TlScF6 (space group R-3) was studied in SevenNet-0 (machine-learned potential) (remark: doubtful: it relaxed to a cell whose proportions differ from the given one's by over 8%), where its K0 equals 29 GPa.
Within PBEsol+SOC, Pt2Si3 (space group P-3m1) (lattice fixed to that of Pt2Al3) is found to have a calculated bandgap energy of 0.0 eV.